First-principles data

| Formula | Space group | System | Functional | Remark | Result |
|---|---|---|---|---|---|
| one Sc atom on free-standing monolayer 1H-TaS2 with O in place of one S of the upper face | - | where it lands from above, in a periodic sheet of 48 atoms | rev-vdW-DF2 | - | Φ (atom side) 5.09 eV |
| PtAl | P213 | free-standing 3.1 nm thick (110) film, 54 atomic layers, both faces Al-terminated and cut 0.65 Å above the next Al/Pt layer | r²SCAN | this method missed its lab check on elements' work functions | WF 4.71 eV |